With GAM, we obtain for TaW3B4 in Pmm2 an E_form of -0.8 eV/atom.